crystal & symmetry & system & functional & remark & result \\
\hline
tetragonal Ir-Sn compound IrSn₂ & I4/mcm & - & rSCAN & - & mean density of states in a window of roughly ±0.2 eV centred on EF 0.329 states/eV per atom \\
Zn4OTe3 & P-43m & - & HSE06 hybrid DFT & without LO-TO splitting & ω_max(Γ) 335 cm⁻¹ \\
Hf3Nb5Ru4 & I4/mmm & - & DFT-LDA & doubtful: it includes the strain energy of another functional's geometry & E_f -0.23 eV/atom \\
orthorhombic Ag₃PS₄ & Pmn2₁ & - & DFT-LDA & doubtful: it includes the strain energy of another functional's geometry & E_f -0.24 eV/atom \\
tetragonal LiZn₂GaS₄ (lithium zinc gallium sulfide) & I-42m & - & r2SCAN meta-GGA & - & E_f -1.10 eV/atom \\
monoclinic As₂BIn₂N & Cm & on the lattice of In2BNP2 & PET-OMat-S (machine-learned potential) & without LO-TO splitting & ω_max(Γ) 997 cm⁻¹ \\
monoclinic ZnHg₂S₃ (zinc mercury sulfide) & Cc & - & r2SCAN meta-GGA & - & crystal density 6.597 g/cm3; average nearest-neighbor distance 2.410 Å; unit cell dimension a 7.012 Å; length of lattice vector b 12.23 Å; lattice parameter c 6.988 Å; cell angle beta (conventional cell) 109.0 deg \\
CrSnO2 & P63/mmc & - & DFT (PBEsol) & - & volume per atom 13.1 Å3/atom \\
tetragonal K₃VO₈ (potassium vanadium oxide) & I-42m & - & HSE06 hybrid DFT & - & computed bandgap energy 3.07 eV \\
orthorhombic ZrTi₂O (zirconium titanium oxide) & Cmmm & - & DFT (PBEsol) & - & volume per atom 14.4 Å3/atom \\
tetragonal Ge₂Si₃Sn & I-4m2 & - & PBEsol on HSE06 bands with spin–orbit coupling & - & orientation-averaged mobility of holes at 300 K 4259 cm2/V·s; hole mobility perpendicular to the c axis at 300 K 4393 cm2/V·s; out-of-plane (c-axis) hole mobility at 300 K 3991 cm2/V·s; hole mobility parallel to the applied stress at 300 K 3991 cm2/V·s; 300 K mobility of holes averaged over directions perpendicular to the stress 4393 cm2/V·s \\
tetragonal Ge₂Si & I4₁/amd & +2% biaxial strain in the (110) plane & GFN1-xTB (tight binding) & - & strain-induced change in total energy 6.222 meV per atom; mean biaxial stress (tension positive) 2.060 GPa \\
orthorhombic Ag-Al compound AgAl₃ & Pmmm & - & DFT (PBEsol) & - & bulk modulus B 92 GPa \\
HfWSi2C4 & P3m1 & - & RPA@r2SCAN & - & E_f 0.09 eV/atom \\
pyrite-type GeN₂ & Pa-3 & - & HSE06 hybrid DFT & without LO-TO splitting & ω_max(Γ) 1047 cm⁻¹ \\
tetragonal CaGePt₂Si & I4mm & - & HISS & - & mean density of states in a window of roughly ±0.2 eV centred on EF 0.389 states/eV per atom \\
Pt2Mo-type Ni₂V & - & -0.8% biaxial strain in the (010) plane & r2SCAN meta-GGA & - & lowest Γ-point phonon frequency excluding acoustic modes (imaginary reported as negative) 186.0 cm⁻¹ \\
monoclinic Pd-Sn compound Pd₅Sn & C2/m & - & DFT (PBEsol) & - & lowest Γ-point phonon frequency excluding acoustic modes (imaginary reported as negative) 85.06 cm⁻¹ \\
tetragonal BrLaO₄Sb₂ & P4/mmm & - & DFT-LDA & - & E_f -2.31 eV/atom \\
rhombohedral Ta-W compound Ta₄W & R-3m & - & HSE03 & - & lowest Γ-point phonon frequency excluding acoustic modes (imaginary reported as negative) 128.4 cm⁻¹ \\
InGa2N3 & P3m1 & on the lattice of InAl2N3 & HSE06 hybrid DFT & - & computed bandgap energy 1.88 eV \\
AgAuCuPSe4 & I-4 & - & MS-PBEl & doubtful: the cell and its end members may not have kept one structure & mixing enthalpy with respect to I-4 Ag₂CuPSe₄ and I-4 Au₂CuPSe₄ -2.393 meV per atom \\
hexagonal ThTlInF₆ (thorium thallium indium fluoride) & P-6 & +1.5% biaxial strain in the (0001) plane & DFT (PBEsol) & - & direction-averaged optical dielectric constant 3.493; mean long-wavelength refractive index 1.869 \\
orthorhombic ordered BeTe₀.₇₅Se₀.₂₅ & Amm2 & +3% biaxial strain in the (010) plane & r2SCAN meta-GGA & - & strain-induced change in total energy 12.57 meV per atom; mean biaxial stress (tension positive) 2.928 GPa \\
tetragonal RbLiS (rubidium lithium sulfide) & P4/nmm & - & WC & - & hole conductivity effective mass (directional harmonic mean) 1.049 m_e \\
orthorhombic Ta-Pd compound Ta₂Pd & Fmmm & - & r2SCAN meta-GGA & - & total EPC strength λ 0.573; electron mean free path at 300 K 5.115 nm \\
GeSi7 & R3m & - & mBEEF & - & volume per atom 20.2 Å3/atom \\
trigonal O₆RuSrTe & P312 & - & mBJ & doubtful & effective mass of electrons 4.44 m_e \\
trigonal Pt-Ag-Ga compound Pt₂AgGa₂ & P-3m1 & - & HISS & - & volume per atom 17.1 Å3/atom \\
cubic ordered In₀.₂₅Al₀.₇₅Sb & P-43m & at 2 GPa & DFT (PBEsol) & - & volume per atom 29.5 Å3/atom \\
rhombohedral CsRhTe₂ (cesium rhodium telluride) & R-3m & - & WC & doubtful: it includes the strain energy of another functional's geometry & E_f -0.62 eV/atom \\
monoclinic W₂Ta₂C₃ (tungsten tantalum carbide) & C2/m & - & DFT (PBEsol) & - & volume per atom 11.6 Å3/atom \\